## NiTi3Sb2(PO4)6 in R3
r2SCAN+U results
site moments (Ni): 1.70 μB

## Ni9IrGa2 in P4/mmm
r²SCAN results
site moments (Ir): 0.80 μB

## CuMnS2 in Pmma
r²SCAN results
site moments (Cu): -0.14 μB
site moments (Mn): 3.90 μB

## NiUS3 in Pnma
r²SCAN results
site moments (U): 1.92 μB

## RbAgAuBr6 in P1
r2SCAN+rVV10 results
site moments (Ag): 0.29 μB

## AmOI in P4/nmm
r2SCAN+rVV10 results
site moments (Am): 5.43 μB
site moments (O): -0.07 μB

## HfCrAl6 in P4/mmm
r²SCAN results
site moments (Hf): 0.05 μB
site moments (Cr): 3.07 μB

## BaCa2RhIn in P4/mmm
r²SCAN results
site moments (Ba): 0.17 μB
site moments (Ca): 0.03 μB
site moments (Rh): 0.12 μB

## NbMn3B2 in P6/mmm
r²SCAN results
site moments (Nb): -0.33 μB
site moments (Mn): 1.94 μB
site moments (B): -0.13 μB

## Cu6RhF12 in R-3
r2SCAN+U results
site moments (Cu): 0.42 μB

## Cu3Sn4O12 in Im-3
r²SCAN results
site moments (Cu): 0.24 μB

## K2AcPaTe4 in P2/m
r2SCAN+rVV10 results
site moments (Ac): 0.03 μB
site moments (Pa): 1.58 μB

## Cs2PaUO6 in Fm-3m
r²SCAN results
site moments (U): 0.93 μB

## FePdPt in C2/c
r²SCAN results
site moments (Fe): 3.40 μB
site moments (Pd): 0.28 μB
site moments (Pt): 0.35 μB

## UPu4S10 in I4/m
r²SCAN results
site moments (U): 1.55 μB
site moments (Pu): 4.25 μB

## C14H10CuN2O8 in P-1
r2SCAN+rVV10 results
site moments (Cu): 0.67 μB

## Y2FeCoSi2 in P-4m2
r²SCAN results
site moments (Fe): 1.32 μB
site moments (Co): -1.01 μB

## WRhPt4 in Pmmm
r²SCAN results
site moments (Rh): 0.88 μB

## MnIn2SbO8 in Cmmm
r2SCAN+U results
site moments (Mn): 2.58 μB

## Ti6InBi in Pm-3
r²SCAN results
site moments (Ti): 0.81 μB
site moments (In): -0.03 μB
site moments (Bi): -0.04 μB

## NbNi4Ir in F-43m
r²SCAN results
site moments (Nb): -0.09 μB
site moments (Ni): 0.44 μB
site moments (Ir): 0.29 μB

## CuV4S8 in F-43m
r²SCAN results
site moments (Cu): -0.18 μB
site moments (V): 1.30 μB

## FeNi4Rh in P6/mmm
r²SCAN results
site moments (Fe): 3.26 μB
site moments (Ni): 0.87 μB
site moments (Rh): 0.70 μB

## AgMnBr6 in C2/m
r2SCAN+U+rVV10 results
site moments (Mn): 3.97 μB